First-principles data

r²SCAN+rVV10, for its lowest face gives Ca₅Al₂Bi₆ in Pbam a surface energy γ of 0.53 J m-2 and a work function Φ of 3.77 eV.
r²SCAN, for its lowest face gives MgZr₄N₅ in I4/m a surface energy γ of 1.55 J m-2 and a work function Φ of 2.06 eV.
r²SCAN+rVV10, for its lowest face gives NiCu₂ in P-3m1 a surface energy γ of 1.97 J m-2 and a work function Φ of 5.04 eV.
r²SCAN, for its lowest face predicts that HfZr₅C₅ in Cm has a surface energy γ of 1.85 J m-2 and a work function Φ of 3.45 eV.
r²SCAN, for its lowest face predicts that Ti₃MoGa₂ in Cmmm has a surface energy γ of 1.72 J m-2 and a work function Φ of 4.34 eV.
r²SCAN, for its lowest face predicts that pyrochlore Gd₂Hf₂O₇ has a surface energy γ of 1.29 J m-2 and an ionization potential of the surface of 5.65 eV.
r²SCAN, for its lowest face predicts that Mg₂AuAl in Cmcm has a surface energy γ of 0.85 J m-2 and a work function Φ of 4.15 eV.
r²SCAN, for its lowest face predicts that Ba3CrO6 in Cmc21 has a surface energy γ of 0.25 J m-2 and an ionization potential of the surface of 3.84 eV.
r²SCAN, for its lowest face predicts that Eu3HgO in Pm-3m has a surface energy γ of 0.60 J m-2 and a work function Φ of 2.65 eV.
r²SCAN+U, for its lowest face predicts that PbNiO3 in R3c has a surface energy γ of 1.28 J m-2 and an ionization potential of the surface of 6.55 eV.
r²SCAN, for its lowest face gives Bi2MgO6 in P42/mnm a surface energy γ of 1.02 J m-2 and an ionization potential of the surface of 6.30 eV.
r²SCAN, for its lowest face gives Ni₆InTe₂ in I-4m2 a surface energy γ of 0.06 J m-2 and a work function Φ of 4.43 eV.